Q: What does PBEsol ΔSCF on r²SCAN+rVV10 geometries give for a surface Al atom (bonded to 4 O, and to C of the adsorbate; 1.5 Å below the adsorbate-free surface's top heavy atom) beside reacted ZnEt2 (split into C2H5Zn (on O) and C2H5 (on Al)) on am-Al2O3 with a surface OH concentration of 7.2 per nm² (adsorption density 0.45 nm⁻²) (remark: its lab check passed, but had no case like this; one small patch, and a learned potential made the glass; the surface is metastable, as it has a lower form; other products may be lower)?
A: The Al 2p3/2 CLS relative to the substrate component is -0.27 eV.